| formula | symmetry | case | theory | remark | result |
|---|---|---|---|---|---|
| Ga-Zn-O in the amorphous phase (Ga:Zn at. ratio 2:1) | - | Ga atom (neighbours O at 1.89, 1.95, 1.95 and 2.03 Å; H at 1.62 Å; nearest metal Ga at 2.76 Å; 1.62 Å from the defect) at an O vacancy holding two H (charge 0; as two H on metals; the missing O was bonded to 2 Ga and 2 Zn; nearest metals Ga at 2.2 Å, Ga at 2.4 Å, Zn at 2.5 Å, Zn at 2.6 Å and Ga at 3.6 Å) | r2SCAN | not checked against measurements; a learned potential made the glass; with the core hole its sign may differ | initial-state Ga 1s core-level binding energy shift relative to the Ga average in the defect-free film -0.41 eV; initial-state contribution to the Ga 1s binding energy shift, referenced to the same atom with no defect present -0.01 eV |
| O dangling bond (backed by one Si) with added H near the interface of SiO2 on Si(001) under 1.5% biaxial compression | - | 5.4 Å into the amorphous SiO2 from interface 1 | r2SCAN | one site in one model; a nearby site is lower; a lower state of another sort isn't counted; a lower structure may be missing; the same calculation in HSE06 missed its lab check | passivation energy relative to H2 molecules (negative if exothermic) with the Fermi level at Si midgap -2.27 eV |
| Mg diffusion along the Σ13 (320)[001] symmetric tilt grain boundary in fcc Cu | - | - | r2SCAN | this method missed its lab check | Ea along [001], with any defect formation energy included 1.45 eV; Ea along [2-30], with any defect formation energy included 1.76 eV; activation energy difference relative to bulk diffusion, along the easiest direction -0.34 eV; ΔQ + E_seg for the direction of lowest activation energy, with ΔQ = Qgb − Q_bulk -1.06 eV |
| tantalum nitride (TaN) | Fm-3m | random distribution of Cl on the N sublattice, 12.0 per 100 lattice sites, or 24% of the N sites | PBEsol | the perfect host distorts too; the lattice partly rebuilt itself on relaxing; a cell changed shape, which a film might not allow; not fully relaxed | density of states at the Fermi level 0.35 states/(eV atom) |
| In-Ga-O in the amorphous phase (In:Ga at. ratio 1:5) | - | O atom (bonded to 2 In and 2 Ga; 3.27 Å from the defect) at an O vacancy holding one H (charge -1; as H on metal; the missing O was bonded to 3 Ga; nearest metals Ga at 1.7 Å, Ga at 1.8 Å, Ga at 2.2 Å, In at 3.2 Å and Ga at 3.4 Å) | r2SCAN | such values missed their lab check; a learned potential made the glass; metals trap two of the electrons, and in HSE06 such forms are almost never as stable as charge +1 | ¹⁷O quadrupole coupling constant (C_Q) 1.02 MHz; quadrupolar asymmetry 0.38 |
| N on O's site with added H near the interface of amorphous Al2O3 on amorphous InGaZnO4 | - | 6.6 Å into the amorphous InGaZnO4 from interface 2 | r2SCAN | one site in one model; includes a wider rearrangement of the stack; an unsure charge correction; the passivant doesn't stay bonded at the defect; its depth differs with its charge; not checked against measurements | hydrogen binding energy with respect to interstitial H 4.7 Å into amorphous InGaZnO4 (positive = bound), Fermi level at the valence-band maximum of amorphous InGaZnO4 -0.18 eV; binding energy relative to interstitial H 4.7 Å into amorphous InGaZnO4, bound positive, midgap Fermi level of amorphous InGaZnO4 -0.18 eV |
| single Co atom adsorbed on the Pt(111) surface at a biaxial tensile strain of 1.5% | - | - | PBEsol | the same calculation in r2SCAN+rVV10 missed its lab check on metal adatoms | energy change on adsorbing an isolated atom on the surface (negative if bound) -4.631 eV |
| loss of one I atom from adsorbed CH3CH2I to the Mo(110) surface, leaving C2H5* and I*, at a chlorine precoverage of 8.9 atoms per nm² | - | 1.12 nm² cell | rev-vdW-DF2 | not checked against measurements; the layer rearranges into a higher form than its reference, and a lower one may exist | energy of reaction with all species adsorbed separately 0.44 eV |
| interstitial H in the near-interface region of the Si3N4/GaN(1-100) system | - | 0.0 Å into the GaN from interface 2, bonded to 1 N at charge +1, bonded to 1 Si at charge -1 | HSE06 | one site in one model; one charge is only metastable; its depth differs with its charge; this method missed its lab check; includes rebonding | ΔQ = (Σ mi ΔR_i²)^½ between charge states +1 and -1 5.6 amu^½ Å |
| ferroelectric orthorhombic hafnia | - | Zr_Hf–O_i center, charge -1, spin 1/2, about C1 symmetry, nucleus: Zr with 8 O at 2.05 to 2.32 Å, part of the defect, 4.3 Å from the atom with the most spin | HSE06 | this charge is never the stable one; the isotropic part is numerically unsure by about 3 MHz; the electron may be partly the host's own; the isotropic part lacks core polarization | ⁹¹Zr hyperfine interaction tensor eigenvalue closest to zero -4.39 MHz; intermediate-magnitude principal value of the ⁹¹Zr hyperfine tensor -4.56 MHz; ⁹¹Zr principal hyperfine coupling constant of largest magnitude -18.7 MHz |
| amorphous In-Ga-Zn-O (In:Ga:Zn = 3:1:1) | - | O atom (bonded to 2 In and 2 Zn; 3.53 Å from the defect) at interstitial H (charge -1; as H on metal; nearest metals In at 1.7 Å, Ga at 2.4 Å, Ga at 2.9 Å, In at 2.9 Å and In at 3.2 Å) | r2SCAN | such values missed their lab check; a learned potential made the glass; usually not the lowest form at this charge | ¹⁷O quadrupole coupling constant (C_Q) 3.40 MHz; quadrupolar asymmetry 0.27 |
| initially bare m-WO3(001) after substitution of 0.9 O/nm² by 2 F per O removed | - | 1.08 nm² cell | rev-vdW-DF2//r2SCAN+rVV10 | - | surface-modification-induced change in vacuum level relative to the electrostatic potential at the slab center 0.25 eV |
| gaseous InCl3(NCMe) | - | name: (acetonitrile)trichloroindium | G0W0@ωB97X-D3(BJ)//ωB97X-D3(BJ) | not checked against measurements | vertical ionization energy from occupied level 2 (counted from the HOMO, degenerate levels as one) 11.1 eV; vertical ionization energy from occupied level 3 (counted from the HOMO, degenerate levels as one) 11.4 eV; vertical ionization energy from occupied level 4 (counted from the HOMO, degenerate levels as one) 12.3 eV; vertical ionization energy from occupied level 5 (counted from the HOMO, degenerate levels as one) 13.8 eV; vertical ionization energy from occupied level 6 (counted from the HOMO, degenerate levels as one) 14.6 eV; vertical ionization energy from occupied level 7 (counted from the HOMO, degenerate levels as one) 17.0 eV |
| F occupying the oxygen site in amorphous 4:2:3 In-Ga-Zn oxide | - | - | HSE06 | a learned potential made the glass; not checked against measurements; a lower hop is often missed; one hop doesn't show how mobile it is | site-to-site standard deviation of the lowest single-hop migration barrier of F in charge state +1 0.37 eV |
| tetragonal (P42/nmc) Hf0.5Zr0.5O2 with Sr on 6.25% of the cation sites and Ta on 12.5% of the cation sites | - | stress-free, one quasi-random Hf13Zr13Ta4Sr2O64 cell | r2SCAN | not checked against measurements; the tetragonal cell is distorted, and is tetragonal only on average | average ion-clamped dielectric constant ε∞ 4.96 |
| Ga2O3 in the amorphous phase | - | O atom (bonded to 3 Ga at 1.88 to 1.92 Å), defect-free, quenched sample 6 | r2SCAN | such values missed their lab check; a learned potential made the glass | ¹⁷O quadrupole coupling constant (C_Q) 6.31 MHz; quadrupolar asymmetry 0.21 |